DFT results

crystal & symmetry & case & functional & remark & result \\
\hline
Ga2AlSbAs2 & I-4m2 & (100) surface, 6.2 Å film & DFT (r2SCAN) & - & calculated band gap 0.22 eV \\
scandium indium nitride (Sc$_{2}$InN$_{3}$) & No. 164 & (10$\bar{1}$0) face, 8.4 Å film & HSE06+D3(BJ)-ATM & - & valence band maximum below the vacuum level 3.99 eV \\
CoAg intermetallic & No. 187 & (11$\bar{2}$0) face, 8.1 Å film & MACE-MPA-0 (machine-learned potential) & - & surface energy σ 0.74 J/m² \\
cesium hexachloroiridate(IV) & Fm-3m, cubic & (111) face, 11.7 Å slab & DFT-PBE & - & work function 5.52 eV \\
gallium telluride (GaTe) & - & neutral antisite Ga on the Te sublattice (Ga$_{\mathrm{Te}}$) in a sheet, 36-atom cell & DFT-PBEsol & - & highest spin moment of any atom 0.107 μ_B \\
GaBN2 & P3m1 & neutral B-on-Ga antisite, 36-atom cell & DFT (r2SCAN) & - & average outward relaxation of the first-neighbor shell around the defect -0.217 Å; displacement d$_{max}$ of the most displaced host atom 0.223 Å \\
SnSb$_{2}$Se$_{2}$Te$_{2}$ & No. 160 & - & DFT (LDA) & - & formation enthalpy -0.22 eV atom⁻¹ \\
zirconium platinum silicide (ZrPtSi$_{2}$) & No. 31 & (0 1 0) face, 11.6 Å film & DFT-PBE & - & average DOS within approximately ±0.2 eV of the Fermi level 0.415 states/eV per atom \\
Ge$_{3}$Si$_{3}$N$_{8}$ & No. 44 & neutral Si vacancy (V$_{\mathrm{Si}}$) (4-fold site), 28-atom cell & DFT-PBE & - & average outward relaxation of the first-neighbor shell around the defect 0.346 Å; displacement d$_{max}$ of the most displaced host atom 0.468 Å \\
K2AlF5 & P4/mmm & - & DFT-PBE & - & formation enthalpy -3.21 eV atom⁻¹ \\
Al$_{5}$BN$_{6}$ & No. 146 & In replacing Al (In$_{\mathrm{Al}}$) (site 3 of 3), 1 in 20 & HSE06@PBE & - & calculated largest eigenvalue gap in the neighborhood of the Fermi level 5.199 eV; calculated E$_{LUMO}$ − E$_{HOMO}$ 5.199 eV \\
InBTeF$_{4}$ & No. 216 & neutral In vacancy (V$_{\mathrm{In}}$), 28-atom cell & PW91 & doubtful: the average over energy may be far from the value at the Fermi level itself, and can even change the other way & average DOS within approximately ±0.4 eV of the Fermi level 0.379 states/eV per atom \\
cadmium mercury telluride (CdHgTe$_{2}$) & - & film with its surfaces parallel to the (11$\bar{2}$0) planes, about 7 Å thick ({110} on the underlying cubic axes), with Se for the outermost Te & DFT-PBEsol & - & valence band maximum below the vacuum level 5.50 eV \\
Ga$_{2}$TeSe & No. 160 & atomically thin sheet, 1 layer & r2SCAN+D3(BJ)-ATM & doubtful & electron affinity χ 3.61 eV \\
indium gallium arsenide (InGaAs$_{2}$) & No. 26 & - & PBE+D3 & - & V/N 26.3 Å^3/atom \\
tantalum vanadium carbide (TaVC) & No. 164 & Zr replacing vanadium (Zr$_{\mathrm{V}}$), 1 in 8 & DFT-PBE & doubtful: it includes the strain energy of another functional's geometry & energy of substitution 0.33 eV \\
HfIr3Co3As4 & Amm2 & - & DFT-PBE & - & average DOS within approximately ±0.4 eV of the Fermi level 0.626 states/eV per atom \\
Zn$_{4}$S$_{3}$Se & No. 156 & - & hybrid DFT (HSE06) & - & calculated band gap 2.82 eV \\
MoReS$_{2}$Te$_{2}$ & No. 44 & P replacing S (P$_{\mathrm{S}}$) (next to 1 Mo and 2 Re), 12.5% P & DFT-PBE & - & average DOS within approximately ±0.4 eV of the Fermi level 0.471 states/eV per atom \\
AlPO4 & P21 & (001) surface, 4.5 Å film & WC & - & valence band maximum below the vacuum level 8.26 eV \\
NbSi3C4 & P3m1 & V substituting for Nb, 1 in 4 & DFT (r2SCAN) & - & lattice constant a 3.121 Å; c-axis lattice parameter 10.56 Å; ⟨d⟩ from the doped site to its 4 NNs 1.979 Å; per-atom volume change ΔV/V$_{0}$ -1.391 % \\
MgSiO$_{3}$ & No. 44 & Al replacing Si (Al$_{\mathrm{Si}}$) (site 1 of 2), 1 in 6 & MACE-MPA-0+D3(BJ) (machine-learned potential) & - & energy of substitution 0.32 eV \\
germanane (GeH) & No. 164 & atomically thin sheet, 2 layers & rev-vdW-DF2 & - & electron band mass 0.04 m_e \\
LaY intermetallic & No. 187 & (11$\bar{2}$0) face, 5.3 Å film & DFT-PBE & - & work function 2.88 eV \\